Q: What does r²SCAN give for calcium gold phosphide (Ca$_{2}$AuP) (P2$_{1}$/m, No. 11)?
A: The hole mass (at 4° from the normal to the bc plane) is 0.35 m_e, the hole mass (at 4° from c) is 0.81 m_e and the hole mass (along b) is 1.5 m_e.

Q: What does r²SCAN give for Y2VCoSi2C (Cm)?
A: The mean Bader charge (Y) is 1.71 e, the mean Bader charge (V) is 0.92 e, the mean Bader charge (Co) is -0.43 e, the mean Bader charge (Si) is -1.11 e and the mean Bader charge (C) is -1.70 e.

Task: estimate the r²SCAN result for barium palladium copper silicide (BaPdCuSi$_{2}$) (I$\bar{4}$m2, No. 119).
Answer: electrons per atom (filled shells, Si 3p) 3.2 and band centre from the Fermi level (filled shells, Si 3p) -2.69 eV

Task: estimate the r²SCAN result for Mn$_{3}$Co$_{5}$ intermetallic (Cmmm, No. 65).
Answer: magnetisation 2.27 T and spin polarisation at Fermi level 58 %